Task: estimate the DFT (r2SCAN) result for V_H^{×} in actinium dihydride (AcH2) (Fm-3m, No. 225) (periodic cell with 48 atoms).
Answer: electronic DOS in a window of about ±0.4 eV centered on the Fermi energy 0.311 states/eV per atom

Q: What does DFT (PBEsol) give for HfZrCN (R3m, No. 160)?
A: The electronic DOS in a window of about ±0.4 eV centered on the Fermi energy is 0.236 states/eV per atom.

Task: estimate the DFT (PBE) result for As_Te (next to 3 Sn) in ZrSn3Te8 (R-3m, No. 166) (doped with 12.5% arsenic).
Answer: electronic DOS in a window of about ±0.4 eV centered on the Fermi energy 0.649 states/eV per atom

Q: What does PW91 give for ordered W0.2Mo0.8 (C2/m, No. 12)?
A: The electronic DOS in a window of about ±0.4 eV centered on the Fermi energy is 0.635 states/eV per atom.

Task: estimate the r2SCAN+rVV10 result for Y_Mg^{×} (site 1 of 2) in Mg2Y Laves phase (periodic cell with 36 atoms).
Answer: electronic DOS in a window of about ±0.4 eV centered on the Fermi energy 0.982 states/eV per atom

Q: What does DFT-LDA give for V_Ni^{×} in epsilon-trinickel nitride (periodic cell with 24 atoms)?
A: The electronic DOS in a window of about ±0.4 eV centered on the Fermi energy is 0.722 states/eV per atom.

Task: estimate the DFT (PBE) result for V_Nb^{×} in TiNbCN (R3m, No. 160) (periodic cell with 28 atoms).
Answer: electronic DOS in a window of about ±0.4 eV centered on the Fermi energy 0.290 states/eV per atom

Q: What does DFT (PBEsol) give for VTa2NbC4 (Pmm2, No. 25)?
A: The electronic DOS in a window of about ±0.4 eV centered on the Fermi energy is 0.416 states/eV per atom.

Task: estimate the DFT-LDA result for v_C^{×} (next to 6 V) in TiVRuC (P-3m1, No. 164) (periodic cell with 32 atoms).
Answer: electronic DOS in a window of about ±0.4 eV centered on the Fermi energy 0.766 states/eV per atom

Q: What does DFT (PBE) give for Ge_Sn^{×} in ordered Sn0.25Ge0.75 (P-4m2, No. 115) (periodic cell with 32 atoms)?
A: The electronic DOS in a window of about ±0.4 eV centered on the Fermi energy is 0.076 states/eV per atom.

Q: What does DFT (PBE) give for TaNbN2 (Pmma)?
A: The electronic DOS in a window of about ±0.4 eV centered on the Fermi energy is 0.183 states/eV per atom.

Q: What does optB88-vdW give for TiSnS2Se2 (P3m1)?
A: The electronic DOS in a window of about ±0.4 eV centered on the Fermi energy is 0.161 states/eV per atom.

Task: estimate the DFT-LDA result for As substituting for Te (site 2 of 6) in HfZrSeTe3 (P3m1) (1 in 18).
Answer: electronic DOS in a window of about ±0.4 eV centered on the Fermi energy 0.316 states/eV per atom

Task: estimate the DFT-LDA result for SrPd2Ge2 (I4/mmm, No. 139).
Answer: electronic DOS in a window of about ±0.4 eV centered on the Fermi energy 0.538 states/eV per atom

Q: What does DFT (r2SCAN) give for V_Mo^{×} in MoPt2 (Immm, No. 71) (periodic cell with 27 atoms)?
A: The electronic DOS in a window of about ±0.4 eV centered on the Fermi energy is 0.640 states/eV per atom.

Q: What does DFT-LDA give for a neutral Si vacancy (site 1 of 2) in HfMoSi2C4 (P3m1) (32-atom cell)?
A: The electronic DOS in a window of about ±0.4 eV centered on the Fermi energy is 0.374 states/eV per atom.